DFT results

rev-vdW-DF2 gives Ga7BSe20 (Cm) a net magnetization of 0.00 μB/atom.

r²SCAN+rVV10 predicts that diindium pentatelluride(I) has a net magnetization of 0.00 μB/atom.

r2SCAN meta-GGA gives monoclinic BaP2 (P21/c, No. 14) a net magnetization of 0.00 μB/atom.

r2SCAN meta-GGA gives hexagonal Ga3Ti2Zr3 (P63/mcm, No. 193) (remark: the magnetic order is undecided) a net magnetization of 0.23 μB/atom.